Computed values

When the V_O (q = 0) defect (site 2 of 2) in RbLaAu4O8 (space group No. 82) (28-atom supercell, referenced to the pure elements) is calculated with LDA (remark: doubtful: it includes the strain energy of another functional's geometry), the formation enthalpy is 2.49 eV.

When the V_Al (q = 0) defect (site 2 of 2) in YScIn2Al2N6 (space group No. 156) (36-atom supercell, referenced to the pure elements) is calculated with PBE (remark: doubtful: it includes the strain energy of another functional's geometry), the formation enthalpy is 7.07 eV.

We ran r2SCAN on a neutral O vacancy (site 2 of 3) in GeSi3O8 (space group Cmmm) (24-atom cell, from the pure elements) and found that its formation enthalpy is 5.71 eV.

We ran PBE on the Pt_Si (q = 0) defect in Pt2Si (space group No. 139) (24-atom cell, Si-rich growth conditions) (remark: doubtful: it includes the strain energy of another functional's geometry) and found that its formation enthalpy is 5.08 eV.

We ran PBE on a neutral Al-on-As antisite (site 3 of 4) in Ga5AlAs6 (space group R3) (48-atom cell, from the pure elements) and found that its formation enthalpy is 2.74 eV.

When the V_In (q = 0) defect (next to 4 P) in GaIn2P2As (space group No. 156) (24-atom supercell, referenced to the pure elements) is calculated with LDA (remark: doubtful), the formation enthalpy is 3.78 eV.

We ran WC on the V_O (q = 0) defect (next to 1 Al and 2 Sc) in ScAl3O6 (space group No. 8) (30-atom supercell, referenced to the pure elements) (remark: doubtful: it includes the strain energy of another functional's geometry) and found that its formation enthalpy is 6.56 eV.

We ran LDA on a neutral C interstitial in Hf3ZrTi2N6 (space group P2/m) (24-atom cell, from the pure elements) (remark: doubtful: it includes the strain energy of another functional's geometry) and found that its formation enthalpy is 3.99 eV.

We ran SevenNet-l3i5 (machine-learned potential) on the O_i (q = 0) defect in MgO (space group No. 166) (32-atom supercell at -2.4% equibiaxial strain parallel to (111), Mg-rich growth conditions) and found that its formation enthalpy is 8.50 eV.

When a neutral Nb vacancy (next to 4 As and 2 P) in Nb2AsP (space group Imm2) (under +2% of biaxial strain in the (001) plane ({001} on the underlying tetragonal axes), 36-atom cell, from the pure elements) is calculated with r2SCAN, the formation enthalpy is 4.06 eV.

When the V_Ti (q = 0) defect in ZrTiO4 (space group No. 13) (36-atom supercell, referenced to the pure elements) is calculated with PBEsol, the formation enthalpy is 16.20 eV.

When a neutral Te-on-Se antisite (site 2 of 2) in Zn3SeTe2 (space group P3m1) (36-atom cell, from the pure elements) is calculated with PET-OMat-S (machine-learned potential), the formation enthalpy is 0.36 eV.